Computed values

compound  space group  case  functional  remark  result  experimental value
silver oxide  P-3m1, #164  constrained to the Ti₂O lattice  PBE  -  density of states within about 0.2 eV of the Fermi level 0.560 states/eV per atom; mean Fermi velocity 4.408 10⁵ m/s; Drude plasma energy (mean over directions) 5.368 eV; Drude plasma energy (in the basal plane) 5.315 eV; Drude plasma energy (along c) 5.472 eV; resistivity times mean free path, ρλ (mean over directions) 9.195 10⁻¹⁶ Ω m²  -
GeBi₃SbS₇  P3m1, #156  (0001) in-plane biaxial strain of -2%  rev-vdW-DF2  -  strain normal to the (0001) plane 2.007 %  -
Hf₂Si₂PI  P4mm, #99  -  PET-OMAD-S (machine-learned potential)  -  elastic constant C44 31.86 GPa  -
γ-CuTi-type TiAg  -  -  PBEsol  without LO-TO splitting  top optical phonon 301 cm⁻¹  -
ordered Ga₀.₇₅Al₀.₂₅N  P3m1, #156  P = 20 GPa  PBEsol  -  calculated band gap 2.89 eV  Ga0.75Al0.25N (alloy, amorphous): optical gap = 4.1 eV (film, from transmission cutoff near 300 nm, UV-visible transmission)
hexagonal nickel antimonide  -  -  LDA  -  density of states within about 0.2 eV of the Fermi level 0.563 states/eV per atom; mean Fermi velocity 5.836 10⁵ m/s  -
AgCo₂AlO₄  C2/m, #12  -  PBEsol  -  density 6.342 g/cm³; mean distance to the nearest neighbour 1.919 Å; lattice constant a 12.05 Å; lattice constant b 2.848 Å; lattice constant c 4.877 Å; β of the conventional cell 98.00 °  -
HfNb₃N₄  P-6m2, #187  -  WC  -  density of states within about 0.2 eV of the Fermi level 0.190 states/eV per atom  -